Computed values

## orthorhombic intermetallic Mn3Co3Ni2 (Immm, no. 71)
GGA-PBEsol results
remark: doubtful
magnetization M: 1.55 Bohr magnetons per atom

## Co3PtCu4 (P2/m), -1.6% biaxial strain in the (001) plane
GGA-PBEsol results
density of states within about 0.2 eV of the Fermi energy: 0.967 states/eV per atom
electron spin polarization in an energy window around EF: -62.85 %
largest local spin magnetic moment μ_spin: 1.706 μ_B
strain-induced change in total energy: 3.954 meV atom⁻¹
half-trace of the in-plane stress tensor (compression negative): -3.401 GPa

## CsRbK4Cl6 (C2/m)
PET-OMat-S (machine-learned potential) results
B0: 15 GPa

## MgCeRu2P2 (P-3m1)
GGA-PBEsol results
calculated energy gap: 0.00 eV

## rhombohedral magnesium cadmium zinc sulfide MgCdZn2S4 (R3m, no. 160), +0.75% (0001) biaxial strain
GGA-PBEsol results
electron band mass: 0.17 m_e

## rhombohedral intermetallic W4Cr9 (R-3m, no. 166), -1.6% (0001) biaxial strain
GGA-PBEsol results
mean atomic volume: 12.5 Å³ per atom

## monoclinic intermetallic Nb3Co2Rh (Cm, no. 8), pressure: 12 GPa
r²SCAN results
lattice parameter along the a axis: 9.303 Å
unit cell dimension b: 5.454 Å
length of lattice vector c: 7.154 Å
density: 9.993 g/cm3
average nearest-neighbor distance: 2.584 Å
shortest bond length from Rh to its first coordination sphere: 2.626 Å

## tetragonal LiBaAgHfS4 (P-42c, no. 112)
MS1 results
mean atomic volume: 24.8 Å³ per atom

## δ-molybdenum mononitride (P6_3mc, no. 186), pressure: 15 GPa
GGA-PBEsol results
density of states within about 0.4 eV of the Fermi energy: 0.402 states/eV per atom

## monoclinic intermetallic MnPdPt2Ni2 (P2/m, no. 10), using the MnFePt2Ni2 cell parameters
r²SCAN results
density of states within about 0.4 eV of the Fermi energy: 0.986 states/eV per atom
largest local spin magnetic moment μ_spin: 3.816 μ_B

## Zr2VFe3 (R-3m), spins parallel
PBEsol+SOC results
density of states within about 0.2 eV of the Fermi energy: 0.991 states/eV per atom
largest local spin magnetic moment μ_spin: 0.840 μ_B
magnitude of the largest atomic orbital magnetic moment: 0.043 μ_B

## ZnSn2HgSe4 (P2/m)
PET-OMat-S (machine-learned potential) results
B0: 53 GPa